Computed values

At the ωB97M(2) with measured sublimation enthalpies and rev-vdW-DF2's formation energy of the solid level, the reaction Sc(Me-amd)Cp2(g) + 5/2 [AlI3]2(g) + 6 H2(g) → Al3Sc(s) + 2 AlCp(g) + CH3NCCH2(g) + HCN(g) + 15 HI(g) (Me-amd: N,N'-dimethylacetamidinate) (remark: the same calculation in ωB97M-V missed its lab check) shows a ΔH(298 K) of reaction of 23.92 eV.
At the r2SCAN on HSE06 geometries level, antisite In on the P sublattice (InP) in zinc-blende InP (charge +2, spin 1, about C3v symmetry, nucleus: P with 4 In at 2.55 to 2.56 Å, 8.15 Å from the atom with the most spin, mean of 3 alike) (remark: the ground state is unsure; the isotropic part lacks core polarization) shows a ³¹P isotropic hyperfine interaction a_iso of 8.55 MHz and a b(³¹P) (A∥ = a + 2b) of 2.30 MHz.
According to HSE06-D3(BJ) on r2SCAN+rVV10 geometries, a bilayer of GaSe-type GaInTe2 (Te-In-Ga-Te from the bottom) on GaSe-type GaInTe2 (Te-Ga-In-Te from the bottom) midway between AbbA BaaB and AbbA CbbC stacking (sites lettered from the bottom, anions in capitals) (remark: not checked against measurements; sensitive to the layer spacing, which this method didn't relax) has an energy difference from the AbbA BaaB stacking of 29.74 meV per unit cell.
According to HSE06 on r2SCAN geometries, a Ga atom (with a share of the trapped electrons; neighbours O at 1.90, 1.91 and 2.09 Å; nearest metal Zn at 2.52 Å; 1.62 Å from the defect) at an O vacancy (charge 0; the missing O was bonded to 2 Ga and 1 Zn; nearest metals Zn at 1.5 Å, Ga at 1.6 Å, Ga at 2.5 Å, Zn at 3.0 Å and Ga at 3.3 Å) in a-GaZnO (Ga:Zn = 1:1) (remark: such values missed their lab check; a learned potential made the glass; the sign means little, as η is near 1) has a ⁷¹Ga quadrupolar coupling constant C_Q of -32.9 MHz and an asymmetry parameter of the nuclear quadrupole interaction of 1.